At the HSE06 hybrid DFT level, a vacant C site near the SiO2/4H-SiC interface, SiO2 on both polar faces (SiO2 on silicon-face (0001) 4H-SiC, site in the SiC 3.8 Å away from interface 1, with 4 nearest-neighbour Si) (remark: one site in one model; this method missed its lab check; includes rebonding) shows an ε_vert(0 → -1) − E_VBM of 4H-SiC of 3.20 eV, an energy gained by relaxing the defect in charge state -1 from the geometry of charge state 0 of 0.61 eV, an ε_vert(-1 → 0) − E_VBM of 4H-SiC of 1.77 eV, an energy gained by relaxing the defect in charge state 0 from the geometry of charge state -1 of 0.82 eV and a configuration-coordinate difference ΔQ between the 0 and -1 charge states of 3.0 amu^½ Å.